{"compound": "ordered In1.5Ga0.5SbBi", "space_group": "#5", "method": "DFT-r2SCAN", "volume per atom [Å³ per atom]": 35}
{"compound": "Sr-Mg-Sn-Bi compound Sr2Mg4Sn3Bi", "space_group": "#115", "system": "neutral strontium-site vacancy (VSr), 30-atom cell", "method": "DFT-HSE06", "average DOS within approximately ±0.4 eV of the Fermi level [states/eV per atom]": 0.234}
{"compound": "cadmium zinc selenide Cd5ZnSe6", "space_group": "#157", "system": "(10-10)-oriented surface, 12.8 Å film", "method": "DFT (LDA)", "remark": "doubtful: it includes the strain energy of another functional's geometry", "specific surface energy [J/m^2]": 0.5}
{"compound": "V6GeSb", "space_group": "#200", "system": "neutral nitrogen interstitial (N_i), 32-atom cell", "method": "DFT-PBEsol", "average DOS within approximately ±0.4 eV of the Fermi level [states/eV per atom]": 0.920}
{"compound": "Ta-W-Mo compound Ta3W4Mo2", "space_group": "#164", "method": "DFT-r2SCAN", "a [angstrom]": 4.536, "lattice constant c [angstrom]": 8.289, "crystal density [g/cm³]": 16.53, "average nearest-neighbor distance [angstrom]": 2.742, "closest atom–atom distance [angstrom]": 2.727}
{"compound": "hexagonal lithium peroxide", "system": "hafnium on the lithium site (HfLi) (site 2 of 2), 1 in 16", "method": "WC", "net magnetic moment of the simulation cell (spin only) [μB]": 3, "maximum local spin moment [μB]": 0.408}
{"compound": "magnesium tin oxide MgSn2O5", "space_group": "#36", "method": "DFT-HSE06", "calculated widest band gap in the vicinity of the Fermi level [eV]": 3.601, "calculated energy gap between occupied and unoccupied states [eV]": 3.601}
{"compound": "nickel iron selenide NiFe2Se4", "space_group": "#12", "method": "r²SCAN+rVV10", "remark": "doubtful: it includes the strain energy of another functional's geometry", "enthalpy of formation [eV atom⁻¹]": -0.3}
{"compound": "strontium bismuth sulfide Sr3BiS4", "space_group": "#139", "system": "(100)-oriented surface, 9.0 Å film", "method": "DFT-r2SCAN", "average nearest-neighbor distance [angstrom]": 2.928, "vertical distance between the film's topmost and bottommost nuclei [angstrom]": 6.036, "closest atom–atom distance [angstrom]": 2.891}
{"compound": "Hf-Ti-Ga compound HfTi2Ga2", "space_group": "#127", "system": "(100)-oriented surface, 3.6 Å film", "method": "WC", "work function Φ [eV]": 4.1}
{"compound": "Bi2AsS", "space_group": "#166", "system": "(11-20)-oriented surface, 8.0 Å film", "method": "DFT-r2SCAN", "specific surface energy [J/m^2]": 0.3}
{"compound": "strontium indium phosphide SrIn2P2", "space_group": "#166", "system": "(11-20)-oriented surface, 8.2 Å film", "method": "DFT-r2SCAN", "average nearest-neighbor distance [angstrom]": 2.621, "vertical distance between the film's topmost and bottommost nuclei [angstrom]": 6.277, "closest atom–atom distance [angstrom]": 2.457}